Ba2IrO3 (Immm)
functional: DFT (r2SCAN)
field gradient Vzz (Ba): -6.85 ×10²¹ V/m²
field gradient's asymmetry (Ba): 0.08
quadrupole coupling size (Ba): 39.1 MHz
highest NQR line (Ba): 19.6 MHz

K4Ce3InSe8 (R-3m)
functional: r2SCAN+rVV10
field gradient Vzz (In): -0.17 ×10²¹ V/m²
field gradient's asymmetry (In): 0.00
quadrupole coupling size (In): 3.26 MHz
highest NQR line (In): 0.543 MHz